DFT results

Formula & Space group & Method & Electronic DOS at the Fermi energy [per eV per atom] \\
\hline
C$_{3}$V$_{4}$ & Cmmm & r2SCAN meta-GGA & 0.61 \\